Calculated properties

Ti (space group P6/mmm) | DFT (r2SCAN) (remark: doubtful: it includes the strain energy of another functional's geometry) | energy relative to bcc: -157.0 meV/atom